First-principles data

The 119Sn Mössbauer resonance in BiSn₂Te₄ [#43] was studied in r2SCAN+rVV10, where its tin isomer shift referenced to SnO₂ or CaSnO₃ equals 3.15 mm/s, its electric quadrupole splitting at the tin nucleus equals -0.13 mm/s, its principal EFG component Vzz at the Sn site equals 1.43 ×10²¹ V/m² and its quadrupole asymmetry parameter for tin equals 0.77. Gd4ReBr4 [P4/ncc] was studied in r2SCAN+rVV10, where its magnetisation μ0M equals 1.28 T. Within r2SCAN meta-GGA, InAlSn [#216] is found to have a real part ε1 of the complex permittivity for 633 nm light of -33 and an ε2 at 633 nm of 13. Within r2SCAN+U shifted to the HSE06 gap, Sr(VO)₂(PO₄)₂·4H₂O [#9] is found to have a refractive index extrapolated to infinite wavelength of 1.71, an optical permittivity ε_opt of 2.92, a refractive index n (λ = 589 nm) of 1.73, a long-wavelength birefringence of 0.134, a birefringence at a wavelength of 589 nm of 0.141 and an Abbe number (νd) of 50.